Within r2SCAN + SOC, monoclinic Ca2Cl8PbSn (P2/m, #10) is found to have a spin-splitting energy ΔE (VB) of 0.00 meV, a valence-band spin-splitting strength αv of 0.00 eV Å, a spin splitting of the conduction band of 0.00 meV and a k-linear conduction-band spin-splitting coefficient of 0.00 eV Å.
orthorhombic Ba2B2O5 (barium pyroborate) (Immm, #71) was studied in r2SCAN + SOC, where its spin-splitting energy ΔE (VB) equals 0.00 meV, its valence-band spin-splitting strength αv equals 0.00 eV Å, its spin splitting of the conduction band equals 0.00 meV and its k-linear conduction-band spin-splitting coefficient equals 0.00 eV Å.
orthorhombic As4Sr5 (Cmce, #64) was studied in r2SCAN + SOC, where its spin-splitting energy ΔE (VB) equals 0.00 meV, its valence-band spin-splitting strength αv equals 0.00 eV Å, its spin splitting of the conduction band equals 0.00 meV and its k-linear conduction-band spin-splitting coefficient equals 0.00 eV Å.
Within r2SCAN + SOC, trigonal BBa2ClO3 (P-3m1, #164) is found to have a spin-splitting energy ΔE (VB) of 0.00 meV, a valence-band spin-splitting strength αv of 0.00 eV Å, a spin splitting of the conduction band of 0.00 meV and a k-linear conduction-band spin-splitting coefficient of 0.00 eV Å.
monoclinic B5Ba3Be2HO13 (Cm, #8) was studied in r2SCAN + SOC, where its spin-splitting energy ΔE (VB) equals 0.00 meV and its spin splitting of the conduction band equals 0.00 meV.
monoclinic CsNbO3 (cesium metaniobate) (P2_1/c, #14) was studied in r2SCAN + SOC, where its spin-splitting energy ΔE (VB) equals 0.00 meV, its valence-band spin-splitting strength αv equals 0.00 eV Å, its spin splitting of the conduction band equals 0.00 meV and its k-linear conduction-band spin-splitting coefficient equals 0.00 eV Å.
orthorhombic As4Ba5 (Cmce, #64) was studied in r2SCAN + SOC, where its spin-splitting energy ΔE (VB) equals 0.00 meV, its valence-band spin-splitting strength αv equals 0.00 eV Å, its spin splitting of the conduction band equals 0.00 meV and its k-linear conduction-band spin-splitting coefficient equals 0.00 eV Å.
Within r2SCAN + SOC, orthorhombic Br6Cs2RbSc (Pmmn, #59) is found to have a spin-splitting energy ΔE (VB) of 0.00 meV, a valence-band spin-splitting strength αv of 0.00 eV Å, a spin splitting of the conduction band of 0.00 meV and a k-linear conduction-band spin-splitting coefficient of 0.00 eV Å.
Ba2YGaTe5 (Cmc21) was studied in r2SCAN + SOC, where its spin-splitting energy ΔE (VB) equals 3 meV, its valence-band spin-splitting strength αv equals 0.17 eV Å, its spin splitting of the conduction band equals 13 meV and its k-linear conduction-band spin-splitting coefficient equals 0.65 eV Å.
Within r2SCAN + SOC, Na4CaGe2Se6 (C2) is found to have a spin-splitting energy ΔE (VB) of 23 meV and a spin splitting of the conduction band of 5 meV.
Within r2SCAN + SOC, orthorhombic GeO5RbSb (Pna2_1, #33) is found to have a spin-splitting energy ΔE (VB) of 0.00 meV and a spin splitting of the conduction band of 0.00 meV.
Within r2SCAN + SOC, TlAg3S2 (Pbcn) is found to have a spin-splitting energy ΔE (VB) of 0.00 meV, a valence-band spin-splitting strength αv of 0.00 eV Å, a spin splitting of the conduction band of 0.00 meV and a k-linear conduction-band spin-splitting coefficient of 0.00 eV Å.
monoclinic As2KNaO6 (C2/c, #15) was studied in r2SCAN + SOC, where its spin-splitting energy ΔE (VB) equals 0.00 meV, its valence-band spin-splitting strength αv equals 0.00 eV Å, its spin splitting of the conduction band equals 0.00 meV and its k-linear conduction-band spin-splitting coefficient equals 0.00 eV Å.
orthorhombic As3K5Pb3 (Pnma, #62) was studied in r2SCAN + SOC, where its spin-splitting energy ΔE (VB) equals 0.00 meV, its valence-band spin-splitting strength αv equals 0.00 eV Å, its spin splitting of the conduction band equals 0.00 meV and its k-linear conduction-band spin-splitting coefficient equals 0.00 eV Å.
Within r2SCAN + SOC, C12H12Na2O14Rb2 (P-1) is found to have a spin-splitting energy ΔE (VB) of 0.00 meV, a valence-band spin-splitting strength αv of 0.00 eV Å, a spin splitting of the conduction band of 0.00 meV and a k-linear conduction-band spin-splitting coefficient of 0.00 eV Å.
orthorhombic La3O7Sb (Cmcm, #63) was studied in r2SCAN + SOC, where its spin-splitting energy ΔE (VB) equals 0.00 meV, its valence-band spin-splitting strength αv equals 0.00 eV Å, its spin splitting of the conduction band equals 0.00 meV and its k-linear conduction-band spin-splitting coefficient equals 0.00 eV Å.